Simulation summary

Within PBEsol on HSE06 bands + SOC, free holes in cubic Al$_{4}$Sb$_{3}$As (space group P$\bar{4}$3m, no. 215) is found to have a charge-carrier drift mobility μ at a temperature of 300 K of 430 cm²/(V s), a weighted mobility (T = 300 K) of 220 cm²/(V s), a diffusivity at 300 K of 11 cm²/s, a momentum relaxation time at 300 K of 100 fs, an acoustic phonon contribution to resistivity (to the nearest 5%) of 30 and a conductivity effective mass m*$_{c}$ at T = 300 K of 0.42 m₀.

Free holes in cooperite (PtS) was studied in PBEsol on HSE06 bands + SOC (remark: Along at least one direction, the mobility isn't converged), where its charge-carrier drift mobility μ at a temperature of 300 K equals 400 cm²/(V s), its weighted mobility (T = 300 K) equals 250 cm²/(V s), its diffusivity at 300 K equals 10 cm²/s, its momentum relaxation time at 300 K equals 140 fs, its conductivity effective mass m*$_{c}$ at T = 300 K equals 0.60 m₀ and its multivalley density of states effective mass (300 K) equals 0.75 m₀.

Free holes in wurtzite ZnS (space group P6$_{3}$mc, no. 186) was studied in PBEsol on HSE06 bands + SOC, where its μ$_{drift}$ (∥ a, 300 K) equals 44 cm²/(V s) and its 300 K charge-carrier drift mobility parallel to the c-axis equals 30 cm²/(V s).

Within PBEsol on HSE06 bands + SOC, electrons in stibnite Sb2S3 (space group Pnma) is found to have a charge-carrier drift mobility μ at a temperature of 300 K of 31 cm²/(V s), a weighted mobility (T = 300 K) of 45 cm²/(V s), a diffusivity at 300 K of 0.80 cm²/s, a momentum relaxation time at 300 K of 8.3 fs, an acoustic phonon contribution to resistivity (to the nearest 5%) of 5 and a conductivity effective mass m*$_{c}$ at T = 300 K of 0.47 m₀.

Free holes in α-Ga$_{2}$O$_{3}$ (space group R$\bar{3}$c, no. 167) was studied in PBEsol on HSE06 bands (remark: The power factor isn't converged with the carriers' mesh of wavevectors), where its μ$_{drift}$ (∥ a, 300 K) equals 14 cm²/(V s) and its 300 K charge-carrier drift mobility parallel to the c-axis equals 13 cm²/(V s).

Within PBEsol on HSE06 bands + SOC, free holes in wurtzite MgTe is found to have a charge-carrier drift mobility μ at a temperature of 300 K of 29 cm²/(V s), a weighted mobility (T = 300 K) of 55 cm²/(V s), a diffusivity at 300 K of 0.75 cm²/s, a momentum relaxation time at 300 K of 18 fs, an acoustic phonon contribution to resistivity (to the nearest 5%) of 15 and a conductivity effective mass m*$_{c}$ at T = 300 K of 1.1 m₀.

Within PBEsol on HSE06 bands + SOC, free carriers (electrons) in alpha-GeSe (remark: Along at least one direction, the mobility isn't converged) is found to have a μ$_{drift}$ (∥ a, 300 K) of 63 cm²/(V s), a 300 K charge-carrier drift mobility parallel to the b-axis of 68 cm²/(V s) and a 300 K charge-carrier drift mobility parallel to the c-axis of 50 cm²/(V s).

Electrons in α-AlF3 (space group R-3c) was studied in PBEsol on HSE06 bands, where its μ$_{drift}$ (∥ a, 300 K) equals 65 cm²/(V s) and its 300 K charge-carrier drift mobility parallel to the c-axis equals 65 cm²/(V s).

Within PBEsol on HSE06 bands + SOC, free holes in 3R-InSe is found to have a μ$_{drift}$ (∥ a, 300 K) of 48 cm²/(V s) and a 300 K charge-carrier drift mobility parallel to the c-axis of 360 cm²/(V s).

Within PBEsol on HSE06 bands, electrons in chalcopyrite CdGeP2 (space group I-42d) is found to have a charge-carrier drift mobility μ at a temperature of 300 K of 3400 cm²/(V s), a weighted mobility (T = 300 K) of 130 cm²/(V s), a diffusivity at 300 K of 88 cm²/s, a momentum relaxation time at 300 K of 240 fs, an acoustic phonon contribution to resistivity (to the nearest 5%) of 5 and a conductivity effective mass m*$_{c}$ at T = 300 K of 0.12 m₀.

Free carriers (electrons) in orthorhombic HfO$_{2}$ (space group Pca2$_{1}$, no. 29) was studied in PBEsol on HSE06 bands + SOC, where its charge-carrier drift mobility μ at a temperature of 300 K equals 8.7 cm²/(V s), its weighted mobility (T = 300 K) equals 77 cm²/(V s), its diffusivity at 300 K equals 0.22 cm²/s, its momentum relaxation time at 300 K equals 10 fs, its acoustic phonon contribution to resistivity (to the nearest 5%) equals 10 and its conductivity effective mass m*$_{c}$ at T = 300 K equals 2.1 m₀.

Free carriers (electrons) in LN-type ZnSnO$_{3}$ was studied in PBEsol on HSE06 bands, where its μ$_{drift}$ (∥ a, 300 K) equals 250 cm²/(V s) and its 300 K charge-carrier drift mobility parallel to the c-axis equals 220 cm²/(V s).

Free carriers (electrons) in cubic Ga$_{4}$As$_{3}$P (space group P$\bar{4}$3m, no. 215) was studied in PBEsol on HSE06 bands, where its charge-carrier drift mobility μ at a temperature of 300 K equals 7000 cm²/(V s), its weighted mobility (T = 300 K) equals 180 cm²/(V s), its diffusivity at 300 K equals 180 cm²/s, its momentum relaxation time at 300 K equals 340 fs, its acoustic phonon contribution to resistivity (to the nearest 5%) equals 10 and its conductivity effective mass m*$_{c}$ at T = 300 K equals 0.086 m₀.

Free carriers (electrons) in ilmenite-type ZnTiO$_{3}$ (space group R$\bar{3}$, no. 148) was studied in PBEsol on HSE06 bands (remark: At their thermal speed the carriers would travel less than 0.5 nm between collisions, so transport in bands, which the calculation assumes, doesn't hold), where its charge-carrier drift mobility μ at a temperature of 300 K equals 3.2 cm²/(V s), its weighted mobility (T = 300 K) equals 160 cm²/(V s), its diffusivity at 300 K equals 0.083 cm²/s, its momentum relaxation time at 300 K equals 5.9 fs, its acoustic phonon contribution to resistivity (to the nearest 5%) equals 5 and its conductivity effective mass m*$_{c}$ at T = 300 K equals 3.3 m₀.

Within PBEsol on HSE06 bands + SOC, free carriers (electrons) in tetragonal Mg$_{4}$Te$_{3}$Se (space group P$\bar{4}$m2, no. 115) is found to have a μ$_{drift}$ (∥ a, 300 K) of 320 cm²/(V s) and a 300 K charge-carrier drift mobility parallel to the c-axis of 320 cm²/(V s).

Within PBEsol on HSE06 bands, electrons in GaS (space group R-3m) (remark: Along at least one direction, the mobility isn't converged) is found to have a μ$_{drift}$ (∥ a, 300 K) of 89 cm²/(V s) and a 300 K charge-carrier drift mobility parallel to the c-axis of 140 cm²/(V s).

Free holes in zinc-blende BeS (space group F$\bar{4}$3m, no. 216) was studied in PBEsol on HSE06 bands + SOC (remark: The power factor isn't converged with the carriers' mesh of wavevectors), where its charge-carrier drift mobility μ at a temperature of 300 K equals 140 cm²/(V s), its weighted mobility (T = 300 K) equals 230 cm²/(V s), its diffusivity at 300 K equals 3.6 cm²/s, its momentum relaxation time at 300 K equals 63 fs, its acoustic phonon contribution to resistivity (to the nearest 5%) equals 25 and its conductivity effective mass m*$_{c}$ at T = 300 K equals 0.78 m₀.

Electrons in chalcopyrite CdSnP2 (space group I-42d) was studied in PBEsol on HSE06 bands, where its charge-carrier drift mobility μ at a temperature of 300 K equals 5500 cm²/(V s), its weighted mobility (T = 300 K) equals 150 cm²/(V s), its diffusivity at 300 K equals 140 cm²/s, its momentum relaxation time at 300 K equals 300 fs, its acoustic phonon contribution to resistivity (to the nearest 5%) equals 0.00 and its conductivity effective mass m*$_{c}$ at T = 300 K equals 0.097 m₀.

Free carriers (electrons) in tetragonal CuBS$_{2}$ (space group I$\bar{4}$2d, no. 122) was studied in PBEsol on HSE06 bands + SOC, where its μ$_{drift}$ (∥ a, 300 K) equals 960 cm²/(V s) and its 300 K charge-carrier drift mobility parallel to the c-axis equals 540 cm²/(V s).

Within PBEsol on HSE06 bands + SOC, free holes in CdI2-type HfSe$_{2}$ is found to have a charge-carrier drift mobility μ at a temperature of 300 K of 88 cm²/(V s), a weighted mobility (T = 300 K) of 34 cm²/(V s), a diffusivity at 300 K of 2.3 cm²/s, a momentum relaxation time at 300 K of 19 fs, an acoustic phonon contribution to resistivity (to the nearest 5%) of 0.00 and a conductivity effective mass m*$_{c}$ at T = 300 K of 0.38 m₀.

Electrons in AgCd2GaSe4 (space group I-42m) was studied in PBEsol on HSE06 bands, where its charge-carrier drift mobility μ at a temperature of 300 K equals 1100 cm²/(V s), its weighted mobility (T = 300 K) equals 45 cm²/(V s), its diffusivity at 300 K equals 28 cm²/s, its momentum relaxation time at 300 K equals 80 fs, its acoustic phonon contribution to resistivity (to the nearest 5%) equals 0.00 and its conductivity effective mass m*$_{c}$ at T = 300 K equals 0.13 m₀.

Free carriers (electrons) in t-ZrO$_{2}$ was studied in PBEsol on HSE06 bands, where its μ$_{drift}$ (∥ a, 300 K) equals 41 cm²/(V s) and its 300 K charge-carrier drift mobility parallel to the c-axis equals 19 cm²/(V s).

Within PBEsol on HSE06 bands + SOC, free holes in monoclinic TeSe$_{5}$ (space group C2, no. 5) (remark: The mobility isn't shown to be converged with the carriers' mesh of wavevectors; Its two meshes differ by a factor of 1.5 or more, so the mobility and what follows from it may be far off; The power factor isn't converged with the carriers' mesh of wavevectors) is found to have a charge-carrier drift mobility μ at a temperature of 300 K of 180 cm²/(V s), a weighted mobility (T = 300 K) of 240 cm²/(V s), a diffusivity at 300 K of 4.7 cm²/s, a momentum relaxation time at 300 K of 40 fs, a conductivity effective mass m*$_{c}$ at T = 300 K of 0.40 m₀ and a multivalley density of states effective mass (300 K) of 1.2 m₀.

Holes in ZnTe (space group F-43m) was studied in PBEsol on HSE06 bands + SOC, where its charge-carrier drift mobility μ at a temperature of 300 K equals 170 cm²/(V s), its weighted mobility (T = 300 K) equals 100 cm²/(V s), its diffusivity at 300 K equals 4.4 cm²/s, its momentum relaxation time at 300 K equals 45 fs, its acoustic phonon contribution to resistivity (to the nearest 5%) equals 10 and its conductivity effective mass m*$_{c}$ at T = 300 K equals 0.47 m₀.

Within PBEsol on HSE06 bands, electrons in zinc-blende GaN (space group F-43m) is found to have a charge-carrier drift mobility μ at a temperature of 300 K of 2200 cm²/(V s), a weighted mobility (T = 300 K) of 190 cm²/(V s), a diffusivity at 300 K of 57 cm²/s, a momentum relaxation time at 300 K of 250 fs, an acoustic phonon contribution to resistivity (to the nearest 5%) of 10 and a conductivity effective mass m*$_{c}$ at T = 300 K of 0.20 m₀.

Free carriers (electrons) in cubic Cd$_{4}$TeSe$_{3}$ (space group P$\bar{4}$3m, no. 215) was studied in PBEsol on HSE06 bands, where its charge-carrier drift mobility μ at a temperature of 300 K equals 1100 cm²/(V s), its weighted mobility (T = 300 K) equals 40 cm²/(V s), its diffusivity at 300 K equals 28 cm²/s, its momentum relaxation time at 300 K equals 74 fs, its acoustic phonon contribution to resistivity (to the nearest 5%) equals 0.00 and its conductivity effective mass m*$_{c}$ at T = 300 K equals 0.12 m₀.

Free holes in orthorhombic InGaN$_{2}$ (space group Pmc2$_{1}$, no. 26) was studied in PBEsol on HSE06 bands + SOC, where its charge-carrier drift mobility μ at a temperature of 300 K equals 98 cm²/(V s), its weighted mobility (T = 300 K) equals 140 cm²/(V s), its diffusivity at 300 K equals 2.5 cm²/s, its momentum relaxation time at 300 K equals 56 fs, its acoustic phonon contribution to resistivity (to the nearest 5%) equals 25 and its conductivity effective mass m*$_{c}$ at T = 300 K equals 1.0 m₀.

Free carriers (electrons) in chalcopyrite CdSiAs$_{2}$ was studied in PBEsol on HSE06 bands, where its μ$_{drift}$ (∥ a, 300 K) equals 4100 cm²/(V s) and its 300 K charge-carrier drift mobility parallel to the c-axis equals 5000 cm²/(V s).

Within PBEsol on HSE06 bands + SOC, holes in InAl3As4 (space group P-43m) is found to have a charge-carrier drift mobility μ at a temperature of 300 K of 160 cm²/(V s), a weighted mobility (T = 300 K) of 160 cm²/(V s), a diffusivity at 300 K of 4.1 cm²/s, a momentum relaxation time at 300 K of 56 fs, an acoustic phonon contribution to resistivity (to the nearest 5%) of 20 and a conductivity effective mass m*$_{c}$ at T = 300 K of 0.62 m₀.

Within PBEsol on HSE06 bands + SOC, free holes in cubic GaAl$_{3}$As$_{4}$ (space group P$\bar{4}$3m, no. 215) is found to have a charge-carrier drift mobility μ at a temperature of 300 K of 230 cm²/(V s), a weighted mobility (T = 300 K) of 180 cm²/(V s), a diffusivity at 300 K of 5.9 cm²/s, a momentum relaxation time at 300 K of 71 fs, an acoustic phonon contribution to resistivity (to the nearest 5%) of 25 and a conductivity effective mass m*$_{c}$ at T = 300 K of 0.54 m₀.

Within PBEsol on HSE06 bands + SOC, free carriers (electrons) in 2H-WSe$_{2}$ is found to have a charge-carrier drift mobility μ at a temperature of 300 K of 200 cm²/(V s), a weighted mobility (T = 300 K) of 420 cm²/(V s), a diffusivity at 300 K of 5.2 cm²/s, a momentum relaxation time at 300 K of 58 fs, an acoustic phonon contribution to resistivity (to the nearest 5%) of 25 and a conductivity effective mass m*$_{c}$ at T = 300 K of 0.51 m₀.

Within PBEsol on HSE06 bands, holes in beta-Ge3N4 (space group P63/m) (remark: At their thermal speed the carriers would travel less than 0.5 nm between collisions, so transport in bands, which the calculation assumes, doesn't hold) is found to have a μ$_{drift}$ (∥ a, 300 K) of 1.1 cm²/(V s) and a 300 K charge-carrier drift mobility parallel to the c-axis of 6.5 cm²/(V s).